SiC [F-43m] (in shear on (111) along [11-2], other stresses relaxed) was studied in DFT (r2SCAN), where its shortest Si-C distance (among the unstrained crystal's neighbours, at the highest stress) equals 1.85 Å and its longest Si-C distance (among the unstrained crystal's neighbours, at the highest stress) equals 2.00 Å.